r2SCAN meta-GGA run on LaPd2GaSi in P4/nmm finished: bulk modulus = 119 GPa
r2SCAN+U run on alpha-MnB2O4 finished: bulk modulus = 176 GPa
r2SCAN meta-GGA run on BiO2 in C2/c finished: bulk modulus = 79 GPa
GGA-PBEsol run on Sc5SiTe5 in C2/m finished: bulk modulus = 59 GPa
r2SCAN meta-GGA run on Cr5Si3 in I4/mcm finished: bulk modulus = 139 GPa
r2SCAN meta-GGA run on Cd15Be8PdO24 in P1 finished: bulk modulus = 136 GPa
r2SCAN+rVV10 run on PbLaO2Cl in I4mm finished: bulk modulus = 43 GPa
r2SCAN meta-GGA run on Ho2Ni2Al in Immm finished: bulk modulus = 100 GPa
r2SCAN+U run on Mg24Zn4Ni3SnO32 in I4/mmm finished: bulk modulus = 169 GPa
r2SCAN meta-GGA run on Li2CaSiO4 in I-42m finished: bulk modulus = 103 GPa
r2SCAN meta-GGA run on CaTi(BO3)2 in R-3 finished: bulk modulus = 132 GPa
r2SCAN+rVV10 run on LaIn5 in Immm finished: bulk modulus = 55 GPa
r2SCAN meta-GGA run on NdNiGa4 in Cmcm finished: bulk modulus = 91 GPa
r2SCAN meta-GGA run on GaCrO3 in C2/c finished: bulk modulus = 193 GPa
r2SCAN+U run on AcVO4 in I41/amd finished: bulk modulus = 106 GPa
r2SCAN+U+rVV10 run on Mo2O3 in R-3c finished: bulk modulus = 200 GPa